Computed values

- ceria (ceric oxide), on the r2SCAN structure: HSE06 hybrid DFT calculated band gap Eg 3.52 eV; vs expt.: band gap 3.2 eV (bulk)